[r2SCAN on r2SCAN+rVV10 geometries] Mg-doped 180° (010) domain wall (Mg on the Hf site) in the polar orthorhombic Pca2_1 phase of HfO2, tetragonal order parameter of opposite sign on the two sides, polar layers in registry, local Pbca stacking, charge q = -2, defect at (0, 0, 0) referred to the nonpolar parent cell, 53 Å² of wall per defect, wall moves by O shifting across the cation plane (remark: not checked against measurements; uncorrected for its images' field, which can attract the wall): energy barrier for the DW to step through the point defect, easy direction of motion = 1.000 eV, activation energy for the domain wall to step through the defect (harder direction) = 1.052 eV, Ea for domain-wall motion past the defect (overall, easy direction) = 1.017 eV, overall energy barrier for the domain wall to pass the defect, harder direction = 1.052 eV
[r2SCAN+rVV10] H in place of O at the 180° domain wall on (010) in polar orthorhombic (Pca21) HfO2, with the tetragonal pattern reversed and the polar layers in register, which is locally Pbca, charge +1, defect at (0.25, 0.75, 0.25) of the non-polar parent's cell, 3-fold O site, one defect per 53 Å² of wall, wall moving with oxygen crossing the cation plane (remark: not checked against measurements; uncorrected for its images' field, which can attract the wall): energy barrier for the DW to step through the point defect, easy direction of motion = 0.782 eV, activation energy for the domain wall to step through the defect (harder direction) = 0.868 eV, Ea for domain-wall motion past the defect (overall, easy direction) = 0.976 eV, overall energy barrier for the domain wall to pass the defect, harder direction = 0.977 eV
[r2SCAN on r2SCAN+rVV10 geometries] Mg in place of Hf paired with a vacancy of O at the 180° domain wall on (010) in polar orthorhombic (Pca21) Hf0.5Zr0.5O2, with the tetragonal pattern reversed and the polar layers in register, which is locally Pbca, cations ordered in planes that alternate along c, charge 0, defect at (0, 0, 0) and (0.25, -0.25, 0.25) of the non-polar parent's cell, 3-fold O site, one defect per 53 Å² of wall, wall moving with oxygen crossing the cation plane (remark: not checked against measurements): energy barrier for the DW to step through the point defect, easy direction of motion = 0.953 eV, activation energy for the domain wall to step through the defect (harder direction) = 1.041 eV, Ea for domain-wall motion past the defect (overall, easy direction) = 1.003 eV, overall energy barrier for the domain wall to pass the defect, harder direction = 1.041 eV, Eb of the pristine domain wall (same wall area) = 0.774 eV
[PBEsol on r2SCAN+rVV10 geometries] Nb-doped 180° (010) domain wall (Nb on the Hf site) in the polar orthorhombic Pca2_1 phase of HfO2, tetragonal motif maintained across the boundary, polar layers not offset, defect with charge +1 at (0, 0, 0) in the paraelectric parent cell, 53 Å² of boundary per defect, boundary motion via O ions shifting inside their own cation tetrahedra (remark: not checked against measurements; uncorrected for its images' field, which can attract the wall): energy barrier for the DW to step through the point defect, easy direction of motion = 0.327 eV, activation energy for the domain wall to step through the defect (harder direction) = 0.357 eV, Ea for domain-wall motion past the defect (overall, easy direction) = 0.447 eV, overall energy barrier for the domain wall to pass the defect, harder direction = 0.448 eV
[LDA on r2SCAN+rVV10 geometries] vacant N site at the (10-10)-oriented 180° domain wall in w-AlN, zigzag polarity inversion boundary (IDB*), +2% biaxial strain normal to [0001], defect charge +1 e, one defect for every 93 Å² of boundary, boundary forced to advance as a plane (remark: not checked against measurements; uncorrected for its images' field, which can attract the wall): energy barrier for the DW to step through the point defect, easy direction of motion = 2.043 eV, activation energy for the domain wall to step through the defect (harder direction) = 2.233 eV, Ea for domain-wall motion past the defect (overall, easy direction) = 2.545 eV, overall energy barrier for the domain wall to pass the defect, harder direction = 2.561 eV
[HSE06 on r2SCAN+rVV10 geometries] Mg in place of Al at the 180° domain wall on (10-10) in wurtzite AlN, the zigzag inversion boundary IDB*, at -2% biaxial strain across the polar axis, charge -1, one defect per 92 Å² of wall, wall moving held flat (remark: not checked against measurements; uncorrected for its images' field, which can attract the wall): energy barrier for the DW to step through the point defect, easy direction of motion = 3.703 eV, activation energy for the domain wall to step through the defect (harder direction) = 3.900 eV, Ea for domain-wall motion past the defect (overall, easy direction) = 3.899 eV, overall energy barrier for the domain wall to pass the defect, harder direction = 3.903 eV
[PBEsol on r2SCAN+rVV10 geometries] La-doped 180° (010) domain wall (La on the Hf site) in the polar orthorhombic Pca2_1 phase of HfO2, tetragonal motif maintained across the boundary, polar layers not offset, defect with charge -1 at (0, 0, 0) in the paraelectric parent cell, 106 Å² of boundary per defect, boundary motion via O ions shifting inside their own cation tetrahedra (remark: not checked against measurements; uncorrected for its images' field, which can attract the wall): energy barrier for the DW to step through the point defect, easy direction of motion = 0.128 eV, activation energy for the domain wall to step through the defect (harder direction) = 0.549 eV, Ea for domain-wall motion past the defect (overall, easy direction) = 0.689 eV, overall energy barrier for the domain wall to pass the defect, harder direction = 0.873 eV
[HSE06 on r2SCAN+rVV10 geometries] O in place of N at the 180° domain wall on (10-10) in wurtzite AlN, the zigzag inversion boundary IDB*, charge +1, one defect per 185 Å² of wall, wall moving held flat (remark: not checked against measurements; uncorrected for its images' field, which can attract the wall): energy barrier for the DW to step through the point defect, easy direction of motion = 5.477 eV, activation energy for the domain wall to step through the defect (harder direction) = 5.691 eV, Ea for domain-wall motion past the defect (overall, easy direction) = 6.086 eV, overall energy barrier for the domain wall to pass the defect, harder direction = 6.086 eV